[r²SCAN] amorphous InGaZnO4, Zn atom (bonded to 4 O; 2.94 Å from the defect) at an O vacancy holding two H (charge 0; as two H on metals; the missing O was bonded to 3 In and 1 Zn; nearest metals In at 2.1 Å, In at 2.3 Å, Zn at 2.3 Å, In at 2.4 Å and Zn at 2.9 Å) (remark: such values missed their lab check; a learned potential made the glass; includes a lasting rearrangement of the glass): C_Q (e²qQ/h) of ⁶⁷Zn = 16.5 MHz, EFG tensor asymmetry = 0.30